Simulation summary

We ran HISS on a vacancy of Ti in rutile TiO2 (P42/mnm) (net spin 1 μB at charge -3 and 0 μB at charge -4) (remark: one charge is never the lowest (negative U); depends on the cell's size; from an extrapolated curve; such barriers missed their lab check, and real ones can be far lower) and found that its Marcus capture barrier (electron capture at charge -3) is 0.32 eV.
When ZnSe (space group F-43m) doped with 6.9×10²⁰ cm⁻³ As occupying 3.12% of the Se sublattice (neutral dopants in a periodic supercell, undoped r2SCAN lattice parameters, without SOC) is calculated with TASK on r2SCAN geometries (remark: not checked against measurements), the share of the conduction band edge on As is 1.3 % and the spin splitting of the conduction band edge (minority minus majority) is 0.002 eV.